Calculated properties

crystal, symmetry, system, method, remark, result
MgPd4Ag4, I4/mmm, -, MACE-MPA-0 (machine-learned potential), -, cell volume per atom 16.6 Å³/atom
Ba2In2O5, C2/m, -, DFT-HSE06, -, photon energy at which the absorption coefficient reaches 10 μm⁻¹ 4.231 eV; spectral reflectance at 589 nm 10.99 %; refractive index at 589 nm 1.992; extinction coefficient k at 589 nm 0.000; refractive index at 193 nm 2.297; extinction coefficient k at 193 nm 0.650
indium bismuthide, Fm-3m, -, DFT-HSE06, -, electronic density of states near the Fermi level (within about 0.2 eV) 0.573 states/eV per atom; average vF 12.03 10⁵ m/s
Li7Nb12S24, P-1, -, DFT-HSE06, -, cell volume per atom 17.6 Å³/atom
PdPtIn3, P2/m, -, PET-OMat-S (machine-learned potential), -, G_Hill 33.38 GPa; Hill Young's modulus EH 89.07 GPa; Poisson's ratio νH in the Hill approximation 0.334; longitudinal acoustic velocity (polycrystalline average) 3.608 km/s; shear sound speed (polycrystalline) 1.800 km/s; Debye temperature from elastic constants 218.6 K
cubic hafnium(IV) nitride, -, under biaxial strain of +3% in the (110) plane, DFT-HSE06, doubtful, E(ε) − E(0) 21.69 meV atom⁻¹
HfTi3O8, Immm, -, DFT-r2SCAN, -, calculated VBM–CBM gap 2.38 eV
Sn2ZrS3Te3, P3m1, -, rev-vdW-DF2, -, formation energy -0.60 eV/atom
MgCoC4N4Se4, I-4, -, DFT-r2SCAN, -, magnetization M 0.21 μ_B/atom
Mg4WTe3O16, C2, under biaxial strain of -1% in the (001) plane, DFT-HSE06, -, distance from tellurium to the furthest atom in its first coordination sphere 2.012 Å; strain perpendicular to the (001) plane 0.562 %
NbMoCo6, P4/mmm, -, MACE-MPA-0 (machine-learned potential), -, lowest ω_opt(Γ) (< 0 if imaginary) 105.9 cm-1
tristrontium aluminate, R-3c, -, MACE-MPA-0 (machine-learned potential), -, incompressibility 67 GPa
MoIr3Co2, P-6m2, -, PET-OMat-S (machine-learned potential), -, incompressibility 247 GPa
CoNi3Si4, Pmc21, under biaxial strain of -1.5% in the (001) plane, DFT-r2SCAN, -, electronic density of states near the Fermi level (within about 0.4 eV) 0.263 states/eV per atom; average in-plane stress (tensile positive) -4.104 GPa
CoSi4O10, P4/ncc, -, HSE06+D3, -, calculated VBM–CBM gap 2.55 eV
Ti3VC4, Cmmm, -, GFN1-xTB (tight binding), -, G_Hill 130.5 GPa; Hill Young's modulus EH 335.8 GPa; Poisson's ratio νH in the Hill approximation 0.286; longitudinal acoustic velocity (polycrystalline average) 8.990 km/s; shear sound speed (polycrystalline) 4.921 km/s; Debye temperature from elastic constants 775.7 K
bismuth disulfide, C2/m, under 1 GPa pressure, DFT-HSE06, -, calculated min. direct gap 1.945 eV
Ba2LaCoO6, Fm-3m, -, PBEsol+DMFT, -, largest paramagnetic-state d-shell local moment at long times 1.947 Bohr magnetons; largest unscreened (instantaneous) d-shell local moment 2.310 Bohr magnetons
B2Al4As5P, P3m1, -, TASK, -, electron effective mass m* 0.14 mₑ
Cu6PbWSe8, F-43m, -, DFT-PBEsol, -, formation energy -0.24 eV/atom
Y4PSe2O, P2/m, -, MACE-MPA-0 (machine-learned potential), -, lowest ω_opt(Γ) (< 0 if imaginary) 69.95 cm-1
Pb4SnSe2Te3, R-3m, under biaxial strain of +0.75% in the (0001) plane, CHGNet 0.3.0 (machine-learned potential), -, cell volume per atom 32.8 Å³/atom
RuNiCu5Al, Pmm2, at 2 GPa, optPBE-vdW, -, cell volume per atom 12.4 Å³/atom
SmIr3B, Pm-3m, +1.5% biaxial strain in the (001) plane, DFT-r2SCAN, "doubtful: the cells may be in different spin or electronic states, so their differences needn't come from the stated change", magnetization M 1.00 μ_B/atom